Simulation summary

Task: estimate the r2SCAN result for Ca3Y5P4 [R-3m] (remark: the magnetic order is undecided).
Answer: maximum atomic magnetic moment μ_max 0.10 μ_B, spontaneous magnetization 0.01 T, modulus of the electron spin polarization P(EF) 15 % and energetic preference for ferromagnetism over the lowest-lying alternative ordering 0.0 meV per magnetic atom

Q: What does optB86b-vdW give for Ge₂TeI₂ [R3̄m]?
A: The theoretical band gap Eg is 1.22 eV.

Task: estimate the r2SCAN result for RbInO2 [R-3m].
Answer: theoretical band gap Eg 2.77 eV

Q: What does PBEsol, Reuss's bound at 300 K give for anti-NiAs-type rhodium monoboride?
A: The BR (300 K, PBEsol) is 286.6 GPa.

Task: estimate the HSE06 result for lithium metatitanate (Li₂TiO₃) [C2/m].
Answer: optical dielectric constant 4.06, lowest optical phonon frequency at Γ 75 1/cm and max. Gamma-point phonon frequency (incl. LO/TO splitting) 793 1/cm

Q: What does r2SCAN give for the rubidium tungsten rhenium oxide Rb₅W₂ReO₁₂ [P2₁/m]?
A: The theoretical direct gap Eg^dir is 3.57 eV.

Task: estimate the r2SCAN+rVV10 result for Al₂LiSe₃I [Cm].
Answer: theoretical band gap volume deformation potential -0.92 eV, pressure derivative of the band gap 31.3 meV per GPa and theoretical volume deformation potential of the minimum direct band gap 0.88 eV

Task: estimate the r2SCAN result for MgCaAsH [P3m1].
Answer: highest electromechanical coupling k² of a plate in the thickness-longitudinal mode 64.7 %, maximum longitudinal piezoelectric strain coefficient d 216.5 pC/N, maximum longitudinal piezoelectric stress coefficient 2.26 C/m2, maximum e31,f 3.08 C/m2, maximum piezoelectric voltage constant g33 over all directions 336.2 mV m/N and highest thin-film figure of merit for energy harvesting (e31,f²/ε) 21.7 GPa

Task: estimate the HSE06 result for the sodium lanthanum tin selenide Na₃La₃Sn₂Se₈ [C2].
Answer: theoretical direct gap Eg^dir 1.56 eV, mass density 4.98 g/cm³ and energy above the convex hull of competing phases 21 meV/atom

Task: estimate the r2SCAN+rVV10 with independent particles and r2SCAN+rVV10's gap result for CsRb2Ag3As2 [R-3m].
Answer: high-frequency dielectric constant ε∞ in the independent-particle approximation 7.85 and spread in the absorption edge across light polarizations 0.29 eV

Task: estimate the r2SCAN result for YbThC₂H₂ [Cm].
Answer: formation energy per atom -0.50 eV per atom

Q: What does HSE06 give for 2H-tungsten ditelluride [P6₃/mmc]?
A: The theoretical direct gap Eg^dir is 1.36 eV.